First-principles data

When the etch step CHF3(g) → CHF (on 1 N) + 2 F (each on 1 Si), with the surface's Si-N parted, and Si-N and Si-N formed (CHF3 breaking its C-F bond) on pristine β-Si$_{3}$N$_{4}$(0001) (lateral cell size: 1.50 nm²) is calculated with transition-state theory on HSE06-D3(BJ)//r²SCAN+rVV10 (remark: not checked against measurements; the surface is metastable, as it has a lower form), the log10 of the reaction rate per free site in s⁻¹ from the gas phase at 1 Torr and 600 °C is 4.5, the lg(k/s⁻¹) for surmounting the energy barrier from the path's initial geometry at 25 °C is 9.2, the lg(k/s⁻¹) for surmounting the energy barrier from the path's initial geometry at 250 °C is 10.8 and the lg(k/s⁻¹) for surmounting the energy barrier from the path's initial geometry at 600 °C is 11.6.
We ran r²SCAN on substitutional Mo on the Si site in Ni$_{2}$Si (dinickel silicide) [Pnma, no. 62] (Δμ$_{i}$ ≤ 0 and vacancy E$_{f}$ ≥ 0 as the only bounds on the rich limits, no limits from other compounds) (remark: not checked against measurements) and found that its defect formation energy of dissolved Mo, Ni-rich chemical potentials, bulk Mo reference is 1.30 eV and its defect formation energy of dissolved Mo, Si-rich chemical potentials, bulk Mo reference is 2.88 eV.
When an ordered monolayer of the thiol C12H26S (R-SH → RS* + H*, R = dodecyl, H* on a surface anion) on unmodified MgO (100) surface (surface density 3.25 molecules per nm², 2 in each cell) is calculated with BEEF-vdW on rev-vdW-DF2 geometries (remark: this kind of calculation missed its lab check; such changes were mostly too negative; protons moved, so the layer isn't quite the equation's product), the WF shift vs. uncoated substrate (flat-band vacuum-level step) is 0.54 eV.
We ran rev-vdW-DF2 on an ordered monolayer of the silanetriol C6H8O3Si (O-H* + R-Si(OH)3 → O-Si(OH)2R* + H2O, R = phenyl) on hexagonal 4H-SiC(0001) with one OH per top-layer Si (surface density 4.88 molecules per nm², 2 in each cell) (remark: not checked against measurements; on the hexagonally stacked one of this polytype's two terraces; the silanes aren't cross-linked) and found that its reaction energy per molecule relative to the uncoated surface and gas-phase molecules (negative = favorable) is 0.29 eV and its area-normalized reaction energy with respect to the uncoated substrate and the vapor (negative values favorable) is 1.4 eV/nm².
When the band of the skeletal bend at Al bonded to C and three O (mixed with the rock of CH3 bonded to C; one mode per cell) at the reacting site after the step O-SiMe3* + [AlMe2(OiPr)]2 → O-Al2Me3(OiPr)2* + SiMe4 (earlier: SiMe3(NMe2) binds at O-H and loses NMe2 as HNMe2) on alpha-cristobalite SiO$_{2}$ (101) surface carrying 4.9 × 10¹⁴ single silanols/cm² (slab model with a cell area of 1.6 nm²) is calculated with PBEsol (remark: not checked against measurements; the product may have lower forms; less sure, as it couples to atoms that were held), the absolute IR intensity A per cell (E-field perpendicular to the surface) is 0.0 km/mol.
We ran r²SCAN+rVV10 on anatase TiO2 with 1 P for Ti and 1 N for O in 16 formula units (lowest arrangement found, stress-free, space group P1) (remark: not checked against measurements) and found that its smallest lattice constant is 3.738 Å, its second-largest lattice parameter is 3.799 Å, its length of the longest cell axis is 9.613 Å, its V/Z is 34.12 Å3 and its largest displacement magnitude u$_{max}$ from ideal positions is 0.62 Å.
We ran r²SCAN on a Ru interstitial defect in anatase titania (ground-state configuration along the migration path) (remark: a rival form or path lies close; the supercell may bias an open shell's anisotropy; not checked against measurements) and found that its algebraically smallest eigenvalue of P$_{ij}$, the elastic dipole tensor, in the +4 charge state with E$_{F}$ at the valence-band edge (positive if the crystal expands) is 16.4 eV, its intermediate principal value of the elastic dipole tensor (positive = expansive) for charge state +4, Fermi level at the VBM is 24.4 eV and its largest principal value of the elastic dipole tensor in charge state +4 with the Fermi level at the VBM (positive for lattice expansion) is 29.7 eV.
When a Zn atom (bonded to 5 O at 1.98 to 2.18 Å) in amorphous Ga-Zn mixed oxide with a molar Ga-to-Zn ratio of 1:1 (defect-free, melt-quenched sample 6) is calculated with r²SCAN (remark: such values missed their lab check; a learned potential made the glass; the sign means little, as η is near 1), the ⁶⁷Zn NMR quadrupolar coupling parameter C_Q is -19.8 MHz and the EFG asymmetry parameter η is 0.90.
We ran HSE06 on Sc on Ga's site next to a vacancy of Ga in wurtzite GaN [P63mc] (charge -1, spin 1, about Cs symmetry, nucleus: Ga with 4 N at 1.88 to 1.97 Å, 3.85 Å from the atom with the most spin) (remark: the isotropic part lacks core polarization) and found that its ⁶⁹Ga isotropic hyperfine coupling is -4.57 MHz and its anisotropic part (A∥ − a$_{iso}$)/2 of the ⁶⁹Ga hyperfine interaction is 0.20 MHz.
When SiH$_{2}$(CH$_{3}$)$_{2}$ + H$_{2}$O$_{2}$ → SiH(OH)(CH$_{3}$)$_{2}$ + H$_{2}$O (in water) (undissociated solutes at 1 mol L⁻¹ in pure water, no explicit solvent molecules) is calculated with LC-ωPBE-D3(BJ)/SMD//B3LYP-D4 (remark: checked against only a few measurements), the reaction Gibbs energy Δ$_{r}$G at 25 °C is -430.9 kJ mol⁻¹.
When the reaction CoH(PF$_{3}$)$_{4}$* + H* → Co(PF$_{3}$)$_{4}$* + H$_{2}$* on Si-terminated CoSi$_{2}$(111) precovered with 8.1 H per nm² (periodic surface cell of 1.49 square nanometres) is calculated with optB88-vdW//rev-vdW-DF2 (remark: the same calculation in rev-vdW-DF2 missed its lab check on clean surfaces' barriers; the layer has a lower arrangement that the search missed; further bonds break past the saddle), the E$_{TS}$ − E$_{IS}$, with the reactants adsorbed separately as the initial state is 1.19 eV.
When Ga vacancy near the pseudomorphic Al$_{0.5}$Ga$_{0.5}$N/GaN(0001) interface (depth 4.1 Å in Al$_{0.5}$Ga$_{0.5}$N from interface 1, GaN Ga-face (0001) contacting Al$_{0.5}$Ga$_{0.5}$N, bonded to 4 N) is calculated with HISS (remark: one site in one model; a metastable level in HSE06; the defect moves or rebonds away from this site; a broken-symmetry spin state; the same calculation in HSE06 missed its lab check), the energy of the +2/+1 transition level relative to the valence-band edge of GaN is 0.12 eV.